First-principles data

Q: What does r2SCAN give for a (001)-oriented surface of ZrSi2 (zirconium disilicide) [Cmcm] (7.4 Å thick) (remark: doubtful: it includes the strain energy of another functional's geometry)?
A: The surface energy γ is 1.6 J/m².

Q: What does SevenNet-l3i5 (machine-learned potential) give for the (110) surface of NiFe [P4/mmm] (5.1 Å film)?
A: The surface energy γ is 2.2 J/m².

Task: estimate the LDA result for a (100)-oriented surface of Ge2 Pb1 Si1 [Pmn2_1] (6.3 Å thick) (remark: doubtful: it includes the strain energy of another functional's geometry).
Answer: surface energy γ 0.7 J/m²

Q: What does RPBE+D3 give for a (010)-oriented surface of In3 P2 Sb1 [Imm2] (19.4 Å thick) (remark: doubtful: it includes the strain energy of another functional's geometry)?
A: The surface energy γ is 0.7 J/m².

Task: estimate the PET-OMAD-S (machine-learned potential) result for a (010)-oriented surface of B2 Fe1 Ni1 [Pmc2_1] (7.8 Å thick).
Answer: surface energy γ 2.9 J/m²

Q: What does PBE give for a (010)-oriented surface of Cd1 Hg1 Te3 Zn1 [Imm2] (6.9 Å thick)?
A: The surface energy γ is 0.2 J/m².

Q: What does PBE give for a (11-20)-oriented surface of Al1 In1 N1 Sb1 [R3m] (7.9 Å thick)?
A: The surface energy γ is 0.3 J/m².

Q: What does PBE give for the (100) surface of NbP2 [C2/m] (7.7 Å film) (remark: doubtful: it includes the strain energy of another functional's geometry)?
A: The surface energy γ is 2.1 J/m².

Q: What does SevenNet-0 (machine-learned potential) give for a (010)-oriented surface of Ge1 O4 Pb1 [Cmmm] (3.4 Å thick)?
A: The surface energy γ is 0.9 J/m².

Q: What does PBE give for a (010)-oriented surface of Mo2 W3 [Fmmm] (9.0 Å thick)?
A: The surface energy γ is 3.1 J/m².

Task: estimate the RPBE result for the (010) surface of ScNb2VB4 [Amm2] (6.6 Å film) (remark: doubtful: it includes the strain energy of another functional's geometry).
Answer: surface energy γ 3.1 J/m²

Q: What does revPBE give for a (11-20)-oriented surface of delafossite copper indium oxide [R-3m] (6.6 Å thick) (remark: doubtful: it includes the strain energy of another functional's geometry)?
A: The surface energy γ is 0.8 J/m².